Simulation summary

When the surface dissociation step PF₂* + * → PF* + F* on Al/Ir-terminated IrAl(110) is calculated with harmonic transition-state theory on rev-vdW-DF2 (remark: this method missed its lab check on barriers; the saddle has no imaginary mode on a rigid slab; an earlier saddle may be higher), the log10 of the forward rate constant in s⁻¹ at 200 °C is 10.1, the log10 of the forward rate constant in s⁻¹ at 300 °C is 10.6 and the log10 of the forward rate constant in s⁻¹ at 400 °C is 10.9.

When Ru dissolved in NbC (Fm-3m, #225) (rich limits set by the pure elements or spontaneous vacancies, ignoring other compounds) is calculated with optB86b-vdW on r2SCAN geometries (remark: not checked against measurements; this route is in doubt), the Nb-rich equilibrium activation enthalpy of interstitial diffusion, with its most stable site as the zero of energy is 6.82 eV and the C-rich equilibrium activation enthalpy of interstitial diffusion, with its most stable site as the zero of energy is 6.94 eV.

We ran ωB97X-D3(BJ) on the transition state of the gas-phase reaction HfCp2Cl2 + B(OH)(OSiH3)2 → Hf(OB(OSiH3)2)Cp2Cl + HCl (singlet path; second reactant: a molecular model of boron's hydroxyl; surface modeled: silica) and found that its abs(ν_imag) is 174 1/cm and its Hirshfeld charge of the first reactant fragment is 0.07 e.

We ran r2SCAN+rVV10//rev-vdW-DF2 on splitting of chemisorbed MoCl₃ into adsorbed MoCl₂ and a chlorine adatom on Si-terminated MoSi₂(112) with the tetragonal structure (remark: the same calculation in rev-vdW-DF2 missed its lab check) and found that its transition-state energy relative to the adsorbed reactant is 0.24 eV.

When a Mo interstitial defect in GaN (net spin 3 μB at charge +3 and 2 μB at charge +2) is calculated with HSE, the transition level ε(+3/+2) measured from the VBM is 1.56 eV and the transition level ε(+3/+2) measured down from the CBM is 1.66 eV.

When SiCl₄ on the fully Si–OH terminated 4H-SiC(0001) surface (coverage 1.02 per nm², intact) is calculated with rev-vdW-DF2//r2SCAN+rVV10 (remark: not checked against measurements; an idealized termination), the energy of adsorption, negative when adsorption is favorable is -0.32 eV.

When the reaction O-H* + MoCl5 → O-MoCl4* + HCl at a full inhibitor layer of trimethoxy(propyl)silane (bound by Si(nPr)(OMe)3 + H* → SiC5H13O2* + CH4O; 2.8 per nm²) on amorphous SiO₂ with 4.1 OH/nm² (1.45 nm² cell, gas at 10 Pa) is calculated with transition-state theory on HSE06-D3(BJ)//r2SCAN+rVV10 (remark: not checked against measurements; a higher saddle may lie on the way; one patch of a glass that a learned potential made; the slab has a lower form; with estimated vibrations), the base-10 logarithm of the per-site net rate in s⁻¹ at 250 °C, assuming no competing reactions is -25.2, the base-10 logarithm of the per-site net rate in s⁻¹ at 400 °C, assuming no competing reactions is -19.8 and the base-10 logarithm of the per-site net rate in s⁻¹ at 550 °C, assuming no competing reactions is -16.2.

When interstitial N at the coincidence interface of Si-terminated NiSi2(111) with Ta-terminated WC-type TaN(0001) (one solute atom per 0.88 nm², matched at 7:12 surface cells, rotated by 10.9°, TaN strained by -1% and -1%) is calculated with GGA-PBEsol (remark: not checked against measurements; an idealized interface, with no sites tried inside the TaN), the E_seg at the most stable site, relative to a bulk NiSi₂ interstitial site (negative = bound) is -2.31 eV.

We ran ωB97M-V//ωB97X-D3(BJ) on the ionizing collision of an electron with a free GaF molecule yielding Ga + F⁺ + 2e (remark: not checked against measurements) and found that its thermodynamic threshold (T = 0 K) is 23.39 eV.

When Cl⁺ fragment ion production via e⁻ + Cl₂O → ClO + Cl⁺ + 2e⁻ in the gas phase is calculated with B2GP-PLYP-D3(BJ)//ωB97X-D3(BJ) (remark: not checked against measurements), the thermodynamic threshold (T = 0 K) is 14.25 eV.

When AlN (P6₃mc, #186) (wurtzite structure, in biaxial tension in (11-20), equal strains in the plane, free along its normal) is calculated with r²SCAN (remark: on a k-mesh that may miss the band edges), the computed energy gap E_g at biaxial strain ε = 0% is 4.93 eV, the computed energy gap E_g at biaxial strain ε = 0.8% is 4.86 eV, the computed energy gap E_g at biaxial strain ε = 2% is 4.71 eV, the computed energy gap E_g at biaxial strain ε = 4% is 4.23 eV, the computed energy gap E_g at biaxial strain ε = 6% is 3.75 eV and the computed energy gap E_g at biaxial strain ε = 8% is 3.28 eV.

We ran r²SCAN on an O vacancy (charge +1; the missing O was bonded to 4 In; nearest metals In at 1.9 Å, In at 2.1 Å, In at 2.3 Å, In at 2.5 Å and Ga at 3.4 Å) in amorphous indium-gallium oxide (2:1 In:Ga) (remark: not checked against measurements; a learned potential made the glass; it may ionize in a larger cell; this form is never the stable one in HSE06) and found that its standard deviation of the complete electron paramagnetic resonance line shape from hyperfine coupling to indium, gallium and hydrogen nuclei is 186.8 mT, its RMS field spread σ_B of the whole In, Ga and H EPR hyperfine pattern about its center of gravity (largest single-nucleus contribution excluded) is 108.6 mT and its participation ratio (PR) of the spin density as a fraction of a roughly 180-atom cell is 0.102.

We ran HSE on interstitial H in β-Si3N4 (P63/m) (charge 0, spin 1/2, about C3h symmetry, nucleus: Si with 4 N at 1.73 to 1.74 Å, 3.06 Å from the atom with the most spin, mean of 6 alike) (remark: this charge is never the stable one; the isotropic part lacks core polarization) and found that its eigenvalue of A(²⁹Si) closest to zero is 0.32 MHz, its intermediate-magnitude principal value of the ²⁹Si hyperfine tensor is 0.43 MHz and its silicon-29 hyperfine interaction along the principal axis of strongest coupling is -1.44 MHz.

We ran B2GP-PLYP-D3(BJ)//ωB97X-D3(BJ) on the polar dissociation of an isolated CI₂ molecule to CI⁺ and I⁻ by electron impact (remark: not checked against measurements) and found that its thermodynamic threshold (T = 0 K) is 7.63 eV.

We ran r²SCAN on an O atom (bonded to 3 In and 1 Zn at 2.06 to 2.36 Å) in amorphous indium-zinc oxide (1:1 In:Zn) (defect-free, quenched sample 2) (remark: such values missed their lab check; a learned potential made the glass) and found that its C_Q(¹⁷O) is 1.79 MHz and its EFG tensor asymmetry is 0.87.

When the surface dissociation step SiI₂CH₂CHCH₂* + * → SiICH₂CHCH₂* + I* on Ni/Si-terminated NiSi(111) is calculated with harmonic transition-state theory on rev-vdW-DF2 (remark: this method missed its lab check on barriers; the surface itself rearranges), the 300 °C reverse rate constant per site at unit coverages, log10(k/s⁻¹) is 6.9.

We ran HSE06 on r2SCAN geometries on an O atom (bonded to 1 In, 1 Ga and 1 Zn at 1.80 to 2.08 Å) in amorphous oxide with a metal composition of In:Ga:Zn = 1:1:2 (defect-free, quenched sample 2) (remark: such values missed their lab check; a learned potential made the glass) and found that its C_Q(¹⁷O) is 5.46 MHz.

When polar orthorhombic (Pca21) Hf0.5Zr0.5O2 with Y on 6.25% of the cation sites and compensating vacancies on 1.56% of the O sites (stress-free, one quasi-random Hf15Zr15Y2O63 cell, uniform polarization reversal with oxygen crossing the cation planes, through Pbcm) is calculated with r2SCAN+rVV10, the transition-state cell volume normalized per cation site is 33.13 Å3 and the computed bandgap energy (at the transition state) is 3.83 eV.

We ran RPBE//PBE0-D3(BJ) on the gas-phase reaction CH3C(CH2)OH → CH2CCH2 + H2O (remark: not checked against measurements) and found that its Δ_rH(298 K) is 93.4 kJ/mol.

We ran r2SCAN+rVV10//rev-vdW-DF2 on splitting of chemisorbed SiClCH₃ into adsorbed SiCH₃ and a chlorine adatom on Si-terminated WSi₂(112) with the tetragonal structure (remark: not checked against measurements) and found that its reaction energy with each species adsorbed separately is -0.32 eV.

When a Ti atom (bonded to 4 I, and to 3 O of the surface) of intact adsorbed TiI4 on hydroxyl-covered (0001) face of alpha-Al₂O₃ bearing 15.3 bridged OH groups per square nanometre (coverage 0.73 per nm²) is calculated with HSE06 ΔSCF on r2SCAN+rVV10 geometries (remark: its lab check passed, but had no case like this; its calibration, in a metal, may not carry over; less sure, as electrons probably drifted into a level that the hole pulls down; less sure for a transition metal in a compound), the Ti 2p3/2 BE (vs. E_vac of the adsorbate-free surface, one-point calibration to experiment) is 461.27 eV.

When a free-standing Hf₀.₅Zr₀.₅O₂ slab (parent phase: polar orthorhombic Pca21, orientation: (100), cation layers: 6) (polar axis c, Hf and Zr in alternate planes, with 2 × (O replaced by NH) on each face per 26 Å² cell) is calculated with r2SCAN+rVV10 (remark: not checked against measurements), the effective coordination number (ECoN) of cation layer 1 from the positive polar face is 4.9, the effective coordination number (ECoN) of cation layer 2 from the positive polar face is 6.6, the effective coordination number (ECoN) of cation layer 3 from the positive polar face is 6.7, the effective coordination number (ECoN) of cation layer 4 from the positive polar face is 6.7, the effective coordination number (ECoN) of cation layer 5 from the positive polar face is 6.6 and the effective coordination number (ECoN) of cation layer 6 from the positive polar face is 4.9.

We ran harmonic transition-state theory on rev-vdW-DF2 on the reaction Ir(CH2CHCH2)* + H* → Ir* + CH3CHCH2* on Ir(211) (remark: this method missed its lab check on barriers; only an estimate, as no saddle converged) and found that its log10 of the forward rate constant in site⁻¹ s⁻¹ at 200 °C and unit coverages is 2.6, its log10 of the forward rate constant in site⁻¹ s⁻¹ at 300 °C and unit coverages is 4.4, its log10 of the forward rate constant in site⁻¹ s⁻¹ at 400 °C and unit coverages is 5.6 and its 300 °C reverse rate constant per site at unit coverages, log10(k/s⁻¹) is 10.1.

We ran optB88-vdW//rev-vdW-DF2 on the reaction Ru(dmbd)* + O* → Ru* + CH3C(CH2)C(CH3)CH2O* on Ru(10-15) (dmbd: 2,3-dimethylbutadiene) (remark: the same calculation in rev-vdW-DF2 missed its lab check; the saddle is only one stage's, and another may be higher; DFT didn't follow the whole path) and found that its barrier height from the separately adsorbed reactants is 2.21 eV.

We ran r²SCAN on N_O with added H near the a-Al₂O₃/a-InGaZnO₄ interface (2.7 Å into the amorphous InGaZnO4 from interface 2) (remark: one site in one model; a metastable level in HSE06; the glass itself may hold the carrier; includes a wider rearrangement of the stack; an unsure charge correction; its depth differs with its charge; the same calculation in HSE06 missed its lab check) and found that its Fermi level above the amorphous InGaZnO₄ VBM at which charge states +3 and +2 have equal formation energy is 1.27 eV.

We ran r2SCAN-D4//ωB97X-D3(BJ) on the gas-phase dissociative ionization e⁻ + SnCl2(NEtMe) → SnCl(NEtMe) + Cl⁺ + 2 e⁻ (remark: not checked against measurements) and found that its thermodynamic threshold (T = 0 K) is 15.49 eV.

We ran r2SCAN-D4//ωB97X-D3(BJ) on Mo⁻ formation via the gas-phase ion-pair process Mo(C₆H₆) + e → Mo⁻ + C₆H₆⁺ + e (remark: not checked against measurements) and found that its thermodynamic threshold (T = 0 K) is 9.38 eV.

When a Si atom (bonded to 2 Cl, and to 2 Ni of the surface) of intact adsorbed SiCl2 on bare NiAl(110) (coverage 1.08 per nm²) is calculated with r2SCAN on r2SCAN+rVV10 geometries, the Q_Bader of Si (ground state) is 1.41 e, the q_Bader(Si) with the core hole (hole charge included) is 0.54 e and the change in adsorbate Bader electron population from the ground state to the core-hole state (overestimates electron transfer) is 1.44.

We ran HSE06 on r2SCAN geometries on an O atom (bonded to 1 In and 3 Zn at 1.93 to 2.18 Å) in reduced-density amorphous InGaZnO₄ (ρ = 4.75 g cm⁻³) (defect-free, quenched sample 1) (remark: such values missed their lab check; a learned potential made the glass) and found that its C_Q(¹⁷O) is 2.18 MHz.

When a free-standing [110] NW (diameter 0.98 nm) of RuAl (Pm-3m, #221) (24 atoms per repeat, as Al12Ru12) is calculated with r²SCAN (remark: this method missed its lab check on elements' work functions; magnetic here, unlike the bulk, perhaps spuriously), the Φ is 4.38 eV.

We ran r2SCAN+rVV10 on polar orthorhombic (Pca21) Hf0.5Zr0.5O2 with In on 18.8% of the cation sites and compensating vacancies on 4.69% of the O sites (stress-free, one quasi-random Hf13Zr13In6O61 cell, uniform polarization reversal with the polar and spacer layers swapping roles) (remark: the polar phase is strongly distorted; a more distorted form of the stress-free polar phase is lower) and found that its transition-state cell volume normalized per cation site is 34.05 Å3 and its computed bandgap energy (at the transition state) is 3.55 eV.

We ran harmonic transition-state theory on RPBE//rev-vdW-DF2 on the reaction Al(CH3)3Cl* → Al(CH3)3* + Cl* on Rh(111) (remark: an earlier saddle may be higher; the saddle is mainly another motion than the bond's breaking; further bonds break past the saddle) and found that its 300 °C reverse rate constant per site at unit coverages, log10(k/s⁻¹) is 2.8.